SrCd₂Br₆ in C2/m
functional: hybrid DFT (HSE06)
calculated band gap Eg: 3.91 eV

Y₅Ir₄Zn in P4/mmm
functional: DFT (r2SCAN)
net magnetization: 0.00 Bohr magnetons per atom

RhPS in Pca2₁
functional: DFT (r2SCAN)
energy separation between the two highest valence bands: 0.00 eV

Cu₂Fe₃Nb(PO₄)₆ in P1
functional: r2SCAN+U
C44: 54.8 GPa
C55: 51.9 GPa
C66: 50.3 GPa
C14: 6.7 GPa
C15: -1.4 GPa
C16: 2.5 GPa

MgCoMn₃O₈ in C2/m
functional: r2SCAN+U
saturation magnetic polarisation Js: 0.83 T

Hg₂SeAt in C2
functional: r2SCAN+rVV10
ΔHf: -0.19 eV/atom

Li3PrBi2 in P-3m1
functional: DFT (r2SCAN)
wavelength of the reflectance dip: 550 nm
R_min at the reflectivity dip: 38 %

SrRhIrSi₂ in I-4m2
functional: DFT (r2SCAN)
shear elastic modulus: 82.0 GPa
elastic modulus: 194 GPa
Poisson ratio: 0.19
mass per unit volume: 8.14 g/cm3
bulk modulus −V(∂P/∂V): 89.7 GPa
elastic anisotropy (universal index): 1.0

ZrPtAu in Cmcm
functional: DFT (r2SCAN)
resistivity–mean free path product along the worst axis: 17.4 ×10⁻¹⁶ Ω m²

ordered TiTa₀.₈Nb₀.₂ in C2/m
functional: DFT (r2SCAN)
net magnetization: 0.00 Bohr magnetons per atom

La₅Sn₃Br in P6₃/mcm
functional: DFT (r2SCAN)
net μ_spin (SOC): 1.98 μB per formula unit

Mg₃Ir₂Ga in Fd-3m
functional: DFT (r2SCAN)
Ga quadrupolar coupling magnitude: 20.8 MHz
Ga NQR frequency ν_NQR (highest line): 10.4 MHz